crystal, symmetry, system, theory, remark, theoretical Eg [eV], expt.
Ba₃PCl₃, No. 221, -, SCAN0, -, 2.53, -
Zn₂Hg₂MgSe₅, No. 119, -, GW (G0W0@r2SCAN), -, 1.35, -
AlSc₃Mg₂O₈, No. 166, -, evGW0@r2SCAN, -, 7.05, -
Bi₂Ca₂Ba₃O₂, No. 115, in the unit cell of Sr₃Ca₂Bi₂O₂, HSE12s, -, 0.76, -
AuSb2, Pnnm, on the lattice of PdSb2, DFT-PBEsol, -, 0.00, "unstrained AuSb2 (Pa-3): band gap 0 eV (a metal, no gap)"
Zn₂MgCu₃Ir₆, No. 35, -, DFT-PBEsol, doubtful: it relaxed to a cell whose proportions differ from the given one's by over 8%, 0.00, -
LuTaN2O, Ima2, -, DSH+SOC, -, 2.17, -
ZnLa₂BaSe₅, No. 140, -, hybrid DFT (HSE06), -, 1.66, -
Sn₂ZrHfSe₄Te₄, No. 12, -, rVV10, -, 0.00, -
Na2AsInTe4, P2/m, -, hybrid DFT (HSE06), -, 0.62, -
CuPtMg₄, No. 97, -, DFT (r2SCAN), -, 0.00, -
Sn₂CuNiCo, No. 156, (11-20) in-plane biaxial strain of -2%, DFT-PBEsol, -, 0.00, -